Simulation summary

Crystal & Symmetry & Case & Theory & Remark & Result \\
\hline
MgFe2O4 & P2/m & Mn substituting for Fe, 1 in 8 & r²SCAN & - & net spin moment of the cell 1 μB; largest spin moment on one atom 3.791 μB \\
(010)-oriented monoclinic Zr$_8$N$_2$O surface & C2/m & thickness t = 7.6 Å & r²SCAN+rVV10 & - & density of states within about 0.2 eV of the Fermi level 0.713 states/eV per atom \\
(110)-oriented tetragonal NbMo$_4$ surface & I4/m & thickness t = 15.0 Å & r²SCAN & - & surface energy 3.29 J/m2 \\
W5Ir4Ni & P4/mmm & (101) surface, 10.8 Å film & LDA & doubtful: it includes the strain energy of another functional's geometry & surface energy 3.66 J/m2 \\